DFT results

Calculations on a (001) slab of Mg$_5$Rh$_4$Ga$_2$ [P$\bar{1}$] (t$_{film}$ = 22.4 Å) with HISS yield a density of states N(E) averaged over approximately E$_F$ ± 0.2 eV of 0.262 states/eV per atom.
With GGA-PBEsol, we obtain for a neutral Pt vacancy (next to 4 Sb and 2 Sn) in Pt2SnSb3 [Pm] (24-atom cell, from the pure elements) a defect formation enthalpy ΔH$_f$ of 2.74 eV.
With rVV10, we obtain for ordered InSe$_{0.5}$S$_{0.5}$ [P6$_3$mc] a stiffness matrix element C33 of 39.45 GPa, a stiffness matrix element C44 of 9.65 GPa and a Hill-averaged Poisson ratio of 0.289.
Calculations on a (100) slab of Cd$_2$SnGeAs$_4$ [I$\bar{4}$2m] (t$_{film}$ = 5.9 Å) with HSE yield an electron affinity χ of 4.58 eV.
With GGA-PBEsol, we obtain for the (100) surface of Ti2RhSi2 [P4/mbm] (6.1 Å film) a surface energy γ of 2.50 J/m^2.
With TPSSh, we obtain for Al substituting for In in In4Ga2As5Sb [P2] (1 in 8) a theoretical largest E$_g$ near the Fermi energy of 0.495 eV and a theoretical E$_{LUMO}$ − E$_{HOMO}$ of 0.495 eV.
With GGA-PBEsol, we obtain for Na substituting for Ca (12-fold site) in Ca3Pd9B2Sn [P-3m1] (1 in 6) a density of states N(E) averaged over approximately E$_F$ ± 0.4 eV of 0.328 states/eV per atom.
Calculations on the (100) surface of FeGe2 [I4/mcm] (11.6 Å film) with r²SCAN yield a net magnetization of 0.59 Bohr magnetons per atom.